First-principles data

With r²SCAN, we obtain for an O atom (bonded to 1 In and 2 Zn; to 1 In and 3 Zn without the defect; 3.14 Å from the defect) at an O vacancy holding one H (charge +1; as H on metal; the missing O was bonded to 2 In and 2 Zn; nearest metals Zn at 1.8 Å, In at 2.1 Å, In at 2.3 Å, Zn at 2.5 Å and In at 3.1 Å) in amorphous In-Ga-Zn oxide (In:Ga:Zn = 1:1:2) (remark: not checked against measurements; a learned potential made the glass; without the cell's charged background, about 0.2 eV higher per unit of positive charge; with the core hole its sign may differ) an O 1s binding energy shift without final-state effects, relative to the O average in the defect-free film of -0.07 eV and an initial-state chemical shift of the O 1s XPS binding energy from the same atom's defect-free value of -0.41 eV.
Calculations on an unsupported (0001) nanosheet of 4 cation layers taken from the wurtzite polymorph of AlN (P6_3mc) (bare, faces named by its polarization as cut) with r2SCAN on r2SCAN+rVV10 geometries (remark: not checked against measurements; the film left that phase as it relaxed, and what it became depends on the search) yield a slab energy in excess of the bulk crystal divided by the total area of both surfaces of 2.302 J/m^2, an excess energy over wurtzite bulk (P63mc) of 598.4 meV per cation and a vacuum level offset ΔE_vac (positive polar face minus negative polar face) of -0.02 eV.
With r2SCAN+rVV10, we obtain for the reaction InCH3(g) → InCH3* (adsorption of a growth species) on H-covered GaN(0001) (H on three top atoms in four, 1.05 nm² cell) (remark: not checked against measurements) an adsorption energy Ead (more negative means stronger binding) of -2.35 eV.
Calculations on the reaction O-[C3H9Si]* + RuCpEt(CO)2 → O-Ru(C5H5)(CO)2* + [C3H9Si]Et (RuCpEt(CO)2 = dicarbonyl(cyclopentadienyl)(ethyl)ruthenium) at a full inhibitor layer of (dimethylamino)trimethylsilane (bound by SiMe3(NMe2) + H* → SiC3H9* + C2H7N; 0.7 per nm²) on methylated amorphous SiO2 (a model of SiOCH), with 2.8 Si-CH3 and 1.4 OH per nm² (1.45 nm² cell, gas at 10 Pa) with transition-state theory on r2SCAN+rVV10 (remark: not checked against measurements; a higher saddle may lie on the way; a spectator ligand has slipped on or left its metal; one patch of a glass that a learned potential made; the slab may have a lower form; with estimated vibrations) yield a log10(A / s⁻¹) for the reaction from the adsorbed state at 250 °C of 12.4 and a base-10 logarithm of the unimolecular rate constant from the adsorbed state in s⁻¹ at 250 °C of -22.1.
Calculations on the gas-phase dissociation Mo(CO)4(OH2) → Mo(CO)4 + H2O with ωB97M-V//ωB97X-D3(BJ) (remark: not checked against measurements) yield a D_0 of 0.89 eV.
With ωB97M-V//ωB97X-D3(BJ), we obtain for the gas-phase dissociation SbCl3(PH3)⁺ (in loosely held pieces) → SbCl3 + PH3⁺ (remark: not checked against measurements; DFT may falsely share the charge between the ion's pieces) a dissociation energy D_0 of 0.98 eV.
Calculations on the gas-phase ion-pair formation e⁻ + CF3CF=CHF → CF3CFCF⁺ (rearranged) + H⁻ + e⁻ (parent molecule: (Z)-1,2,3,3,3-pentafluoropropene) with ωB97M-V//ωB97X-D3(BJ) (remark: not checked against measurements) yield a thermochemical threshold at 0 K of 11.52 eV.
Calculations on an ordered monolayer of the thiol C11H24S (R-SH → RS* + ½ H2, R = undecyl) on bare Co(0001) (4.76 molecules per nm², 1 per cell) with BEEF-vdW on rev-vdW-DF2 geometries (remark: this kind of calculation missed its lab check; such changes were mostly too negative) yield a work function shift relative to the uncoated surface of -1.64 eV.
With HSE06+rVV10 on r2SCAN+rVV10 geometries, we obtain for one Na atom on a perfect, vacancy-free 1T-PtSe2 ML sheet (freestanding) (adsorption configuration, supercell of 48 atoms excluding the adatom) (remark: the spin state depends on the k-mesh) a HOMO energy relative to the vacuum level on the atom's side of -4.07 eV and a LUMO energy referenced to vacuum at the atom-bearing face of -3.47 eV.
With TASK, we obtain for interstitial H near the interface of Al2O3 on As-terminated In0.5Ga0.5As(001) (In0.5Ga0.5As side, 1.3 Å from interface 2, where Al2O3 meets the lower As-terminated (001) surface of In0.5Ga0.5As, binds to 1 As in charge state +1 and to 1 As in charge state -1) (remark: one site in one model; shallow levels aren't counted) an equilibrium charge state with EF = E_VBM of In0.5Ga0.5As of 1 e and a stable charge q at the In0.5Ga0.5As conduction-band edge Fermi level position of -1 e.
Calculations on the surface reaction CCCC(ads) → 2 C2(ads) on Ru/Si-terminated RuSi(110) (CsCl structure) with optB88-vdW//rev-vdW-DF2 (remark: not checked against measurements; the surface itself rearranges) yield a ΔE of reaction with adsorbates at infinite separation of 0.25 eV.
Calculations on the reaction Mo(CH2CHCH2)Cp(CO)2* + H* → Mo(CH2CHCH2)(CO)2* + CpH* on Mo(110) precovered with 4.6 H per nm² (cell cross-section 1.75 nm^2) with rev-vdW-DF2 (remark: this method missed its lab check on clean surfaces' barriers; a bond is so stretched that an adsorbate may be little more than its pieces; an adsorbed state may be short-lived; the barrier may be far too high, as the path may not begin at the reactant's lowest pose; the barrier may be too low, as DFT didn't follow the whole path; DFT didn't follow the whole path) yield an activation energy relative to the separately adsorbed reactants of 2.95 eV.
Calculations on the dissociation of adsorbed CHCHCH into adsorbed C2H2 and CH on the Si-terminated (112) surface of tetragonal MoSi2 with r2SCAN+rVV10//rev-vdW-DF2 (remark: not checked against measurements; the surface itself rearranges) yield a ΔE of reaction with adsorbates at infinite separation of -0.33 eV.
Calculations on Mo2RuB2 [Pnnm] (r2SCAN structure, axes c < a < b) with LAK yield a G/A (ballistic) across (111) of 0.727 ×10¹⁵ S/m².
Calculations on the gas-phase reaction Mo(EtCp)(CO)2(NO) → Mo(CO)2(NO) + EtCp with PBE0-D3(BJ) yield a shortest Mo-C bond length to the leaving ligand in the reactant of 2.351 Å, a largest Mo-C separation between the centre and the leaving ligand in the reactant of 2.375 Å, a total Mayer-Wiberg bond order to the leaving ligand of 1.09, a total Bader charge of the departing ligand in the reactant complex of -0.36 e and a ΔE_elec for dissociation into unrelaxed fragments of 552 kJ mol⁻¹.
With HSE06 on r2SCAN geometries, we obtain for Mg on Si's site at the Frank partial of interstitial type in Si [Fd-3m] (Burgers vector 1/3⟨111⟩, line along ⟨110⟩, fault plane (111), core structure: 5/7 ring, with every atom fourfold, one defect per 15.4 Å of line) (remark: the same calculation in r2SCAN missed its lab check) a defect–dislocation interaction energy at EF = Eg/2 above the VBM, attraction counted as positive, charge 0 at the core and -1 in bulk of 2.72 eV and a segregation energy to the dislocation for charge state 0, sign chosen so that positive means attraction of 2.85 eV.
With HISS, we obtain for interstitial H near the interface of monoclinic ZrO2(001) on amorphous SiO2 (0.9 Å into the amorphous SiO2 from interface 1, bonded to 1 O at charge +1, bonded to 1 Si at charge -1, Fermi level at the VBM of monoclinic ZrO2, against H2 molecules) (remark: one site in one model; includes a wider rearrangement of the stack; not checked against measurements) a defect formation energy in charge state -1 of 5.30 eV.
Calculations on delta-AuSn [P63/mmc] with HSE (remark: not checked against measurements) yield a G/A (ballistic) across (0001) of 0.680 ×10¹⁵ S/m², a G/A (ballistic) across (10-10) of 0.708 ×10¹⁵ S/m², a G/A (ballistic) across (11-20) of 0.722 ×10¹⁵ S/m², a G/A (ballistic) across (10-11) of 0.680 ×10¹⁵ S/m² and an orientation-averaged ballistic conductance per unit area of 0.684 ×10¹⁵ S/m².
Calculations on gaseous SnMe3(GeH3)⁺ (doublet, cation of: (germyl)trimethyltin) with ωB97X-D3(BJ) yield a q_Hirshfeld(Sn) of 0.60 e, a Hirshfeld charge per methyl ligand of 0.01 e, a Hirshfeld charge on the germyl ligand of 0.38 e, a net Hirshfeld spin population at the Sn site of 0.27, a spin population (Hirshfeld) of each Me ligand of 0.05 and a Hirshfeld spin population on the germyl ligand of 0.58.
With r2SCAN+rVV10, we obtain for the (21-30)-plane 180° domain wall of wz-ZnO (IDB* model, kink interval 2½ cells, step mechanism: kink motion, biaxial strain (in the plane perpendicular to the polarization axis): +4%) (remark: not checked against measurements; small changes of the gap are unreliable) a calculated bandgap (of a single domain, on the supercell's k-mesh) of 1.24 eV, a calculated bandgap (with the walls, on the supercell's k-mesh) of 1.24 eV, a VBM energy measured from the VBM of a single domain of 0.01 eV and a change in conduction band minimum from the single-domain value of 0.01 eV.
With r²SCAN, we obtain for wurtzite GaN with Y on 33.3% of the cation sites ((0001) film at 0% biaxial strain, one quasi-random Ga32Y16N48 cell) (remark: not checked against measurements) a kt^2 of 10.2 %.
With r²SCAN, we obtain for S at the Cu Σ3 (111)[1-10] symmetric tilt GB (fcc) (on a Cu site at a distance of 2.1 Å from the grain boundary plane, 1 solute atom per 0.66 nm² of boundary) (remark: this method missed its lab check) a segregation energy from substitutional solution in bulk copper (negative when the solute is bound) of -0.01 eV.
With PBEsol + Boltzmann transport with a constant mean free path, we obtain for CaPtCd [Pnma] (r²SCAN meta-GGA geometry, axes labelled c, a, b from longest to shortest) (remark: not checked against measurements) a Δρ⊥/ρ0 (orbital, averaged over three axes, Bλ = 100 T·nm) of 2.9 %, a Δρ⊥/ρ0 (orbital, averaged over three axes, Bλ = 1000 T·nm) of 53 %, a longitudinal orbital MR ratio [ρ(B) − ρ(0)]/ρ(0) at Bℓ = 100 T nm, three-axis mean of 1.4 % and a longitudinal orbital MR ratio [ρ(B) − ρ(0)]/ρ(0) at Bℓ = 1000 T nm, three-axis mean of 20 %.
Calculations on the elementary step CH3CCC(CH3)O* → CH3CCCCH3* + O* at the Al/Ni-terminated (110) surface of NiAl with rev-vdW-DF2 (remark: this method missed its lab check) yield a forward barrier Ea,fwd, referenced to the adsorbed reactant of 0.86 eV and a saddle-point energy with respect to the gaseous reactant of -1.81 eV.
Calculations on gaseous ZnCl(OCH2CF3) (name: chloro(2,2,2-trifluoroethoxo)zinc) with ωB97M-V//ωB97X-D3(BJ) (remark: not checked against measurements) yield an ionization energy without geometry relaxation of 10.71 eV, an adiabatic IP of 10.25 eV, an adiabatic electron affinity (EA_a) of 1.11 eV and a vertical photodetachment energy of the anion of 2.62 eV.
Calculations on gaseous As(SiMe3)Cl2⁻ (doublet, anion of: dichloro(trimethylsilyl)arsine) with ωB97X-D3(BJ) yield an As-Si internuclear distance of 2.362 Å, a minimum center–ligand bond length r(As–Cl) of 2.446 Å, a longest As–Cl distance from the central atom to a ligand of 2.503 Å, an angle subtended at As by two Cl atoms of 164 deg, a narrowest Cl–As–Si angle of 84 deg and a largest Cl–As–Si bond angle of 91 deg.
Calculations on SiH2CH3(a) → CH3(a) + SiH2(a) on the tungsten (110) surface with RPBE//rev-vdW-DF2 yield a forward barrier Ea,fwd, referenced to the adsorbed reactant of 1.20 eV.
Calculations on F atom elimination from SeF5 upon gas-phase electron capture to leave the SeF4⁻ anion with PBE0-D3(BJ)//ωB97X-D3(BJ) (remark: not checked against measurements) yield a thermochemical threshold at 0 K of -1.06 eV.
Calculations on gaseous AlMe(OEt) (name: ethoxo(methyl)aluminium) with ωB97M-V//ωB97X-D3(BJ) yield an Al 3s character of the vertically ionized orbital of 36 %, an Al 3p character of the vertically ionized orbital of 30 %, a C 2p character of the vertically ionized orbital of 12 %, an O 2p character of the vertically ionized orbital of 8 %, a hole-orbital weight outside the occupied free-atom shells (vertical ionization) of 7 % and a r_rms (ionized orbital, vertical ionization) of 1.8 Å.
Calculations on the gas-phase reaction WHF4 → WF3 + HF with ωB97M-V//PBE0-D3(BJ) (remark: not checked against measurements; the products need a change of spin) yield a single-step barrier height in enthalpy at 298 K of 192.1 kJ mol⁻¹, a single-step Gibbs free energy barrier at 298 K and 1 bar of 190 kJ mol⁻¹, a single-step Gibbs free energy barrier at 500 K and 1 bar of 189 kJ mol⁻¹ and a single-step Gibbs free energy barrier at 700 K and 1 bar of 189 kJ mol⁻¹.
Calculations on an O atom (bonded to 3 In at 2.04 to 2.11 Å) in amorphous oxide with a metal composition of In:Ga:Zn = 2:1:2 (defect-free, melt-quenched sample 4) with r²SCAN (remark: such values missed their lab check; a learned potential made the glass) yield an oxygen-17 quadrupolar coupling C_Q of 3.59 MHz and a ηQ of 0.66.
Calculations on a ruthenium-for-tantalum substitution in WC-type TaN with RPBE (remark: not checked against measurements) yield a relaxation volume of -0.3 Å³, a strain derivative of the formation energy under tensile biaxial strain in the (001) plane of -60 meV/%, a strain derivative of the defect formation energy for uniaxial stress along [100] (tensile strain positive), minimum over defect orientations of -45 meV/% and a highest slope of formation energy vs. tensile strain among defect orientations, uniaxial stress along [100] of 26 meV/%.